Calculated properties

Ag2CdSeSiTe3 in Cm, -3.6% biaxial strain in the (100) plane by HISS => computed Eg^dir 1.558 eV, strain energy Es 19.52 meV/atom, mean in-plane stress σ∥ (positive = tensile) -2.869 GPa
AsCaSY in R3m by PET-OMat-S (machine-learned potential) => lowest optical phonon frequency at Γ (imaginary shown as negative) 129.9 cm^-1, orientation-averaged phonon thermal conductivity at 300 K 6.115 W/m-K, κ_lat ⊥ c at 300 K 6.736 W/m-K, phonon thermal conductivity along the c-axis at 300 K 4.873 W/m-K, orientation-averaged phonon thermal conductivity at 300 K for isotopically pure material 6.187 W/m-K
AlCu2La in R-3m by PET-MAD-S 1.6 (machine-learned potential) => lowest optical phonon frequency at Γ (imaginary shown as negative) 100.1 cm^-1
Ti3W5 in Pmm2 by HSE06 => computed band gap Eg 0.00 eV
F6LiRbTe in P312 by PET-MAD-S 1.6 (machine-learned potential) (remark: without LO-TO splitting) => highest-frequency Γ mode without LO–TO splitting 524 cm^-1
Cd2S2SeSn in P3m1, on the lattice of Pb2SnS2Se by HSEsol (remark: doubtful: a control may not isolate what it is meant to, or may not be quite as described) => computed Eg^dir 0.885 eV
Be2CdZnTe4 in P3m1 by r2SCAN+D3(BJ) => formation enthalpy -0.42 eV per atom
Ba4PPt in P2/m by LDA (remark: doubtful: it includes the strain energy of another functional's geometry) => formation enthalpy -0.67 eV per atom
AlAu2Zr in Fm-3m by HISS => density of states N(E) averaged over approximately EF ± 0.2 eV 0.271 states/eV per atom, Fermi velocity averaged over the Fermi surface 8.693 10⁵ m/s
CsSe3Sn in P-1 by PBEsol => lowest optical phonon frequency at Γ (imaginary shown as negative) 38.55 cm^-1
MoNi3Zn2 in P4/mmm by PBEsol => B0 196 GPa
CGa3N3Sn in Pm by r2SCAN+D3(BJ)-ATM (remark: doubtful) => average high-frequency dielectric constant 6.471, zero-frequency electronic refractive index (directional average) 2.544
CdInGaSe2Te2 in C2, at 2 GPa by HSE06 => computed Eg^dir 1.857 eV
Ba2Bi2O5 in Ima2 by HSE06 => computed Eg^dir 2.836 eV
Ag2Cu3Ir in P2/m by r2SCAN => mean bond length between the Ir site and its 12 nearest neighbours 2.711 angstrom
A-La2O3, +1.5% uniaxial strain along [1-100], other dimensions held by HSE06 => computed Eg^dir 5.407 eV, strain energy Es 2.418 meV/atom, uniaxial normal stress (compression negative) 3.096 GPa [experiment: La2O3 (C-form, Ia-3): optical gap 5.6 eV (film, onset of strong absorption, UV absorption edge)]
GeO8Zr3 in P-43m by HSE06 => computed band gap Eg 5.75 eV
hexagonal GeSb4Te7 in P-3m1 by r2SCAN+rVV10 => V/N 31.7 Å³ per atom
YZrP2 in P4/mmm by MACE-MPA-0 (machine-learned potential) => V/N 20.4 Å³ per atom
Ag2CdHfSe2Te2 in Fmm2 by PET-OMAD-S (machine-learned potential) => B0 48 GPa
Nd3BaN in Pm-3m by PET-OMat-S (machine-learned potential) => V/N 29.4 Å³ per atom
LiLaAg2P2 in P-3m1 by HSE06 => unit-cell edge length a 4.305 angstrom, c-axis lattice parameter 7.014 angstrom, ρ 6.246 g/cc, mean NN distance 2.677 angstrom
chalcopyrite ZnSnAs2 in I-42d, +1% biaxial strain in the (001) plane, other dimensions held by r2SCAN => strain energy Es 2.149 meV/atom, mean in-plane stress σ∥ (positive = tensile) 1.333 GPa
Ag2GeSeTe in P2_1/m by HSE06 => computed Eg^dir 0.738 eV